First-principles data

PBEsol ΔSCF on r2SCAN+rVV10 geometries gives a surface O atom (bonded to Si, and to Ge of the adsorbate; 0.3 Å below the adsorbate-free surface's top heavy atom) beside the adsorbed product of the step O-GeCl3* + Sb(SiMe3)3 → O-GeCl2(Sb(SiMe3)2)* + SiMe3Cl (earlier: GeCl4 binds at O-H and loses Cl as HCl) on α-cristobalite SiO2(101) with 4.9 Q³ silanols/nm² (coverage = 0.61/nm2) (remark: its lab check passed, but had no case like this; the product may have lower forms; less sure, as electrons probably drifted into a level that the hole pulls down) an O 1s core ionization energy (relative to the vacuum level of the surface with no adsorbate, calibrated using one experimental peak) of 537.34 eV and an oxygen 1s core-electron binding energy shift (ΔCEBE) from the same level in the substrate of -0.61 eV.
r2SCAN ΔSCF on r2SCAN+rVV10 geometries predicts that a surface O atom (bonded to 2 Al, and to Zr of the adsorbate; level with the adsorbate-free surface's top heavy atom; one of 3 alike) beside the adsorbed product of the step O-H* + (O)2ZrCl2* → (O)3ZrCl* + HCl (earlier: ZrCl4 binds at O-H and loses Cl as HCl, then the grafted group loses Cl as HCl to another O-H) on hydroxylated α-Al2O3(0001), with 15.3 bridging OH per nm² (coverage 0.73 per nm²) (remark: its lab check passed, but had no case like this; the product may have lower forms) has an O 1s core ionization energy (relative to the vacuum level of the surface with no adsorbate, calibrated using one experimental peak) of 534.27 eV, an oxygen 1s core-electron binding energy shift (ΔCEBE) from the same level in the substrate of 0.03 eV, an initial-state O 1s chemical shift referenced to the substrate signal of 0.19 eV and an O 1s XPS shift due to final-state effects, measured from the substrate's own peak of -0.16 eV.
r2SCAN ΔSCF on r2SCAN+rVV10 geometries predicts that a surface O atom (bonded to H and Hf, and to Ta of the adsorbate; donating an H bond to O; 0.1 Å below the adsorbate-free surface's top heavy atom) beside intact adsorbed Ta(NMe2)5 on amorphous HfO2 with 6.7 OH groups/nm² (coverage = 0.84/nm2) (remark: its lab check passed, but had no case like this; one small patch, and a learned potential made the glass; a bond of the surface opens) has an O 1s core ionization energy (relative to the vacuum level of the surface with no adsorbate, calibrated using one experimental peak) of 535.47 eV, an oxygen 1s core-electron binding energy shift (ΔCEBE) from the same level in the substrate of 1.12 eV, an initial-state O 1s chemical shift referenced to the substrate signal of 0.52 eV and an O 1s XPS shift due to final-state effects, measured from the substrate's own peak of 0.60 eV.
PBEsol ΔSCF on r2SCAN+rVV10 geometries gives an O atom (bonded to H and C, and to La of the surface; donating an H bond to O) of intact adsorbed MeOH on hexagonal La2O3 with a bare (0001) surface (coverage = 0.83/nm2) (remark: its lab check passed, but had no case like this; at best metastable, as a reacted form is lower; a little less sure, as it converged slowly) an O 1s core ionization energy (relative to the vacuum level of the surface with no adsorbate, calibrated using one experimental peak) of 537.10 eV.